DFT results

## the reaction CH3I* → CH3* + I* on Co(0001)
r²SCAN+rVV10//rev-vdW-DF2 results
remark: the same calculation in rev-vdW-DF2 missed its lab check
activation energy (Ea) relative to the adsorbed reactant state: 0.25 eV
TS energy vs. gas-phase reactant: -0.82 eV

## transition state of the gas-phase silylation Rh(hfac)(CO)2 + Si2H6 → Rh(SiH3)(CO)2 + SiH3OC(CF3)(CHC(CF3)(O)), singlet path, step 2 of 2; hfac: hexafluoroacetylacetonate
ωB97X-D3(BJ) results
imaginary frequency magnitude: 158 1/cm
rhodium–silicon interatomic distance for the additional bond joining the reactants: 2.41 angstrom
Mayer bond order for the additional inter-reactant Rh-Si bond: 0.65
Hirshfeld partial charge summed over the first reactant's atoms: 0.07 e

## defective rutile TiO2 with 2 O substituted by N and 1 additional O atom removed in a cell of 8 formula units, Imm2 symmetry, lowest in energy of the configurations tested, relaxed at zero stress
HSE06 on r²SCAN+rVV10 geometries results
remark: not checked against measurements
calculated energy gap: 3.30 eV

## low-density amorphous InGaZnO4 (4.75 g/cm³) with one O atom replaced by F, O site originally coordinated by Ga (1.82 Å) and two In (2.06 and 2.11 Å)
HSE06 (relaxed in HSE06) results
remark: a learned potential made the glass; not checked against measurements; one site in one model
reaction energy for filling the oxygen vacancy with ½F2 (charge state 0 → +1, Fermi level at the CBM, negative if favorable): -3.84 eV
reaction energy for filling the oxygen vacancy with ½F2 (charge state +2 → +1, Fermi level at the CBM, negative if favorable): -4.45 eV

## N2O adsorbed on bare Ta(110), coverage 0.81 per nm², intact
r²SCAN+rVV10 results
remark: at best metastable, as a reacted form is lower in r2SCAN+rVV10
surface distortion energy: 0.44 eV
deformation energy of the adsorbate: 3.87 eV
interaction energy (E_int) of the distorted fragments, adsorbate and surface: -8.31 eV
E_ads,nl (nonlocal dispersion part of the adsorption energy): -0.26 eV
ΔZPE_ads: -0.03 eV
highest harmonic wavenumber of the adsorbate: 1108 1/cm

## gas-phase dissociation ZnMe(nBu) → ZnMe + nBu
B2GP-PLYP-D3(BJ)//ωB97X-D3(BJ) results
remark: not checked against measurements
bond dissociation energy (BDE) at 0 K: 2.88 eV

## monoclinic Ga2O3, missing gallium atom (v_Ga), 4-coordinate Ga site, mean Ga–O bond length 1.84 Å, spin-only moments 1 μB (charge -2) and 0 μB (charge -3), charge -3 in a higher-lying local minimum
DD-r²SCAN results
remark: one charge is never the lowest (negative U); an unsure charge correction; such values missed their lab check
emission FWHM at 0 K for electron capture in charge state -2: 0.59 eV

## polycrystalline C11b WSi2 interconnect line with a 1 nm nonconducting liner, aspect ratio 2, 295 K, diffuse walls, grain length = line width
r²SCAN + a Boltzmann-Landauer line model results
remark: not checked against measurements; some of the line model's inputs missed their lab checks; the grain boundaries' resistance may depend on the cell; the grain boundaries' resistance may not be converged; another form of a grain boundary would change it
resistance per unit length for a 8 nm wide trench: 41700 Ω/μm
resistance per unit length for a 10 nm wide trench: 18800 Ω/μm
resistance per unit length for a 15 nm wide trench: 4790 Ω/μm
resistance per unit length for a 20 nm wide trench: 1900 Ω/μm
resistance per unit length for a 50 nm wide trench: 120 Ω/μm
resistance per unit length for a 12 nm wide trench: 10000 Ω/μm